Within HSE06 hybrid DFT, RaCO3 (P63mc) is found to have a theoretical energy gap of 5.95 eV.
Li3Cu2SbO6 (#15) was studied in r2SCAN meta-GGA, where its net magnetization equals 0.00 Bohr magnetons per atom.
Within r2SCAN meta-GGA, Ni2MnSi (#225) is found to have a net magnetization of 1.07 Bohr magnetons per atom.
Ga(NH3)F2 (#1) was studied in r2SCAN+D4, where its net magnetization equals 0.00 Bohr magnetons per atom.
K2GeO2S (#12) was studied in HSE06 hybrid DFT, where its theoretical energy gap equals 4.27 eV.
LaZnGeO (#129) was studied in linear response in PBEsol, where its dimensionless e-ph coupling constant equals 0.62.
Ba3SeS2 (#164) was studied in r2SCAN meta-GGA, where its electron density-of-states effective mass equals 1.08 m_e, its smallest principal value of the conduction-band effective mass tensor equals 0.44 m_e, its maximum directional electron effective mass equals 0.45 m_e, its vertical energy gap from the conduction band edge to the next band up equals 2.00 eV, its valence-band DOS effective mass equals 2.15 m_e and its effective hole mass mh* along the direction of smallest mass equals 1.10 m_e.
Within r2SCAN meta-GGA, TlCuO (#119) is found to have a density of 8.28 g/cm³, a formation energy with respect to competing phases of 16 meV atom⁻¹ and a cohesive energy of 3.52 eV per atom.
Within HSE06 hybrid DFT, Li2ThAs2 (#164) is found to have a theoretical energy gap of 1.46 eV.
CdZnGe2O6 (#147) was studied in HSE06 hybrid DFT, where its theoretical energy gap equals 3.62 eV.
Within DFT (PBEsol), Ac3Sn (Pm-3m) is found to have a clean-limit coherence length of 130 nm, a product λ⟨ω²⟩ of EPC constant and mean square phonon frequency of 51 meV², a spread of SC gap Δ(k) over the FS of 24 %, a clean-limit London penetration depth of 59 nm and an ωln of 7.5 meV.
Cs3Nb2Cl15 (#150) (temperature: 300, bands: hse06, doping: 19) was studied in Boltzmann transport at a constant relaxation time (r2SCAN's bands fitted to HSE06's, with spin-orbit coupling), where its p-type Seebeck coefficient S (10¹⁹ cm⁻³, 300 K, CRTA) equals 370 μV/K, its hole inertial (conductivity) effective mass at room temperature for p = 10¹⁹ cm⁻³ equals 0.34 m_e, its Fermi surface complexity factor at a hole concentration of 10¹⁹ cm⁻³ and 300 K equals 11.7, its maximum p-type power factor at room temperature (τ = 10 fs) equals 22.1 μW/(cm K²), its doping-optimized p-type power factor along the most favorable axis at room temperature for a 10 fs scattering time equals 66.2 μW/(cm K²) and its p-type power factor anisotropy at room temperature (best-axis peak over worst-axis value at the same doping) equals 1000.